Simulation summary

Calculations on Si(CH₂Cl)(CH₃)₂-OSiH₃ (a model compound for silanized oxides or low-k films) undergoing Si–O cleavage by HF₂⁻ in aqueous medium (3 further explicit waters, etchant at 1 mol/L, associative path) with LC-ωPBE-D3(BJ)/SMD//B3LYP-D4 (remark: this method missed its lab check; in ωB97M-V/SMD it lies below a neighboring minimum, so is no barrier from that side) yield a ΔG(TS2, Si–O cleavage + H transfer) vs. separated reactants at 25 °C of 78.6 kJ/mol. With r2SCAN-D4/SMD//B3LYP-D4, we obtain for Si-Ge bond breaking by HF₂⁻(aq) in SiGe modeled as a SiH₂(GeH₃)-GeH₃ cluster (2 further explicit waters, etchant at 1 mol/L, associative path) (remark: this method missed its lab check; no saddle was found, so a constrained structure stands in for it) a free energy of the second transition state (Si–Ge bond breaking) relative to the isolated reactants at 25 °C of 81.6 kJ/mol. With LC-ωPBE-D3(BJ)/SMD//B3LYP-D4, we obtain for the cleavage of the Si–Si bond in the Si cluster model SiH(SiH₃)₂-SiH₃ by aqueous HF₂⁻ (1 further explicit water, etchant at 1 mol/L, associative path) (remark: this method missed its lab check; no saddle was found, so a constrained structure stands in for it; with so few waters the separated reactants lie too high, so the etchant seems too reactive) a Gibbs free energy of TS2 (Si–Si bond cleavage) relative to the separated reactants at 25 °C of 140.0 kJ/mol. Calculations on the Ga-As bond-breaking step in wet etching of GaAs (modeled by the Ga(OH)₂(H₂O)-AsH₂ cluster) by liquid water (1 further explicit water, in pure water, hydrolysis) with ωB97M-V/C-PCM//B3LYP-D4 (remark: this method missed its lab check; includes the metal's uptake of water; the metal may hold too few waters) yield a second-transition-state Gibbs free energy relative to the reactant asymptote, Ga-O forms and Ga-As breaks, 25 °C of 56.6 kJ/mol. Calculations on the aqueous cleavage of the Si-N bond of Si(NH2)(OH)2-NH2 (a cluster model of silicon nitride) by water (helped by NH3) (3 further explicit waters, etchant at 1 mol/L, associative path) with PBE0-D3(BJ)/SMD//B3LYP-D4 (remark: this method missed its lab check; in ωB97M-V/SMD it lies below a neighboring minimum, so is no barrier from that side) yield a Gibbs energy ΔG of transition state 2 (transfer of hydrogen) relative to the infinitely separated reactants at 25 °C of 10.2 kJ/mol. Calculations on aqueous W-O scission with HF as the etching species (WO₂(OH)-OWO₂OH cluster for WO₃) (1 further explicit water, etchant at 1 mol/L, a path on which the metal first binds the new group) with LC-ωPBE-D3(BJ)/SMD//B3LYP-D4 (remark: this method missed its lab check; the vibrations don't confirm a saddle; includes the metal's uptake of water; the metal may hold too few waters; forms with a further bridge, which can be much lower, were left out) yield a free energy of the second transition state (W–O bond breaking) relative to the isolated reactants at 25 °C of 15.6 kJ/mol. Calculations on the aqueous cleavage of the Ge-O bond of Ge(GeH3)(OH)2-OGeH3 (a cluster model of germanium's native oxide) by water (3 further explicit waters, in pure water, associative path) with ωB97M-V/SMD//B3LYP-D4 (remark: this method missed its lab check; in ωB97M-V/SMD it lies below a neighboring minimum, so is no barrier from that side) yield a free energy of the second transition state (Ge–O bond breaking) relative to the isolated reactants at 25 °C of 36.1 kJ/mol. With r2SCAN-D4/SMD//B3LYP-D4, we obtain for the B-O bond-breaking reaction in wet etching of borosilicate glass (modeled as a BF₂-OSi(OH)₃ cluster) by aqueous H₂F₃⁻ (3 further explicit waters, etchant at 1 mol/L, associative path) (remark: this method missed its lab check; in ωB97M-V/SMD it lies below a neighboring minimum, so is no barrier from that side) a Gibbs energy ΔG of transition state 2 (transfer of hydrogen) relative to the infinitely separated reactants at 25 °C of -33.3 kJ/mol. Calculations on aq. Br₂ oxidation of InCl₂(H₂O)-SbH₂ (In-Sb bond, InSb cluster model) (3 further explicit waters, etchant at 1 mol/L, multistep oxidation) with PBE0-D3(BJ)/SMD//B3LYP-D4 (remark: this method missed its lab check; the vibrations don't confirm a saddle; includes the metal's uptake of water; the metal may hold too few waters) yield a free energy of the second transition state (In–Sb bond breaking) relative to the isolated reactants at 25 °C of -153.0 kJ/mol. Calculations on the aqueous cleavage of the Si-O bond of Si(OSiH3)2(NH2)-OSiH3 (a cluster model of silicon oxynitride) by H3PO4 (3 further explicit waters, etchant at 1 mol/L, associative path) with r2SCAN-D4/SMD//B3LYP-D4 (remark: this method missed its lab check; no saddle was found, so a constrained structure stands in for it) yield a ΔG(TS2, Si–O cleavage + H transfer) vs. separated reactants at 25 °C of 24.8 kJ/mol. Calculations on the H₃PO₄-induced splitting of the Si–N bond in a water-solvated silicon nitride cluster (Si(NH₂)₂(OH)-NHSiH₃) (no further explicit waters, etchant at 1 mol/L, associative path) with ωB97M-V/C-PCM//B3LYP-D4 (remark: this method missed its lab check; the vibrations don't confirm a saddle) yield a Gibbs energy ΔG of transition state 2 (transfer of hydrogen) relative to the infinitely separated reactants at 25 °C of -33.1 kJ/mol. With r2SCAN-D4/SMD//B3LYP-D4, we obtain for aqueous-phase Si–Sb bond cleavage of Si(OH)₃–SbH₂ by the HF₂⁻ anion (cluster model of Si doped with Sb) (3 further explicit waters, etchant at 1 mol/L, associative path) (remark: this method missed its lab check; in ωB97M-V/SMD it lies below a neighboring minimum, so is no barrier from that side) a free energy of the second transition state (Si–Sb bond breaking) relative to the isolated reactants at 25 °C of 22.5 kJ/mol.